Calculated properties

(1 1 0)-oriented tetragonal Na4InBr5 surface (I4/m), film 13.5 angstroms in thickness | r²SCAN | ionization energy 4.45 eV
CaI2, Se substituting for I in a sheet, 1 in 24 | HSE (remark: doubtful) | ionization energy 7.30 eV
(0 1 0)-oriented monoclinic RbAgHgSe2 surface (C2/m), film 6.6 angstroms in thickness | GGA-PBEsol | ionization energy 4.32 eV
W2S3Te, free-standing 2D crystal | HSE (remark: doubtful) | ionization energy 6.23 eV
orthorhombic GeO2 (germanium dioxide) (Pnma), (1 0 0) surface, film 4.8 angstroms in thickness | revTPSS | ionization energy 7.35 eV
monoclinic Mo5Se9Te (Cm), free-standing 2D crystal, layer number N = 1 | r²SCAN+D3(BJ) (remark: doubtful) | ionization energy 5.57 eV
AlBiSe (P21/m), sheet, 2 layers | r²SCAN+D3(BJ) | ionization energy 4.48 eV
(1 1 0)-oriented cubic Cs2TlMnCl6 surface (Fm-3m), film 7.5 angstroms in thickness | r²SCAN+rVV10 | ionization energy 6.04 eV
hexagonal Ca2NCl (calcium nitride chloride) (P63/mmc), (11-20) surface, film 3.6 angstroms in thickness | HISS | ionization energy 3.59 eV
(1 0 0)-oriented tetragonal KLi2F3 surface (I4/mmm), film 9.4 angstroms in thickness | GGA-PBEsol | ionization energy 7.08 eV
InGa4P5 (I-4m2), (100) surface, 3.9 Å film | GGA-PBEsol | ionization energy 5.36 eV
trigonal MgI2 (magnesium iodide) (P3m1), free-standing 2D crystal, layer number N = 1 | HSE06+D3 | ionization energy 7.08 eV
Cs2NaCrF6 (Fm-3m), (110) surface, 9.2 Å film | GGA-PBEsol | ionization energy 4.27 eV
Ga5PAs3Sb (Imm2), (010) surface, 8.1 Å film | r²SCAN | ionization energy 4.91 eV
Cs2NaTiBr6, (110) slab, film thickness ~8 Å | r²SCAN | ionization energy 4.79 eV
(11-20)-oriented trigonal CaSn2Te3 surface (P-3m1), film 11.1 angstroms in thickness | HISS | ionization energy 4.55 eV